Computed values

Task: estimate the LDA result for the rubidium nickel chloride Rb2NiCl5 (I4mm, tetragonal) (remark: doubtful: it includes the strain energy of another functional's geometry).
Answer: energy of formation -1.46 eV per atom

Q: What does r2SCAN give for the strontium tungsten oxide SrW2O6 (P-31m, trigonal) (using the CaW2O6 cell parameters)?
A: The density of states within about 0.2 eV of the Fermi level is 0.884 states/eV per atom.

Q: What does r2SCAN give for MgCdSe2 (P3m1)?
A: The density is 4.440 g/cm³, the mean distance to the nearest neighbour is 2.596 Å, the lattice constant a is 4.279 Å, the lattice constant c is 6.950 Å and the shortest distance from Cd to another atom is 2.645 Å.

Task: estimate the r2SCAN result for ordered Ga0.75Al0.25As0.75Sb0.25 (R3m, rhombohedral) (under biaxial strain of -1.2% in the (0001) plane).
Answer: energy relative to the unstrained cell 3.601 meV/atom and mean in-plane stress, positive in tension -1.967 GPa

Task: estimate the r2SCAN result for the yttrium manganese iridium arsenide Y2MnIr4As3 (P-4m2, tetragonal) (remark: not the ground state; doubtful).
Answer: volume 17.6 Å³ per atom

Task: estimate the HSE06 result for Mg2Cd5Te7 (R3m) (+2.25% biaxial strain in the (0001) plane, other dimensions held).
Answer: theoretical band gap 1.66 eV

Task: estimate the PBEsol result for the indium gallium arsenide In2GaAs3 (C2/m, monoclinic).
Answer: volume 21.8 Å³ per atom

Q: What does GW (G0W0@r2SCAN) give for the magnesium silver tin sulfide MgAg2SnS4 (P-42m, tetragonal)?
A: The theoretical smallest direct gap is 1.776 eV.